rev-vdW-DF2 run on Rh(acac)(CO)2 adsorbed on Rh(211) precovered with 5.6 CH3 per nm², 1.78 nm² cell, acac: acetylacetonate finished: Rh–C bond length in the adsorbate = 1.99 Å